DFT results

crystal & symmetry & theory & mean bond length between the Nb site and its 6 nearest neighbours [angstrom] \\
\hline
monoclinic NbWCo₃ & Cc, monoclinic & GGA-PBEsol & 2.514 \\
Ca2CrNbO6 & C2/m & r²SCAN & 1.978 \\
HfNbSe3Te & Pm & r²SCAN+rVV10 & 2.670 \\
monoclinic NbPt₂S₃Se₃ & Cm, monoclinic & rev-vdW-DF2 & 2.546 \\
monoclinic NbPt₃S₈ & C2/m, monoclinic & r²SCAN+rVV10 & 2.481 \\
monoclinic Hf₂NbTe₆ & C2/m, monoclinic & r²SCAN+D3(BJ) & 2.826 \\
HfNbS4 & C2/m & r²SCAN+D3(BJ) & 2.485 \\
Nb3VMoC5 & Cm & r²SCAN & 2.210 \\
NbSnPt2S8 & P2/m & r²SCAN+rVV10 & 2.482 \\